Calculated properties

Q: What does GGA-PBEsol give for monoclinic KAgGeO3 (space group #15)?
A: The mean interatomic distance between germanium and its 5 nearest neighbouring atoms is 1.873 Å.

Task: estimate the GGA-PBEsol result for Co4HfZrSiGe3 (space group Amm2).
Answer: mean interatomic distance between germanium and its 5 nearest neighbouring atoms 2.308 Å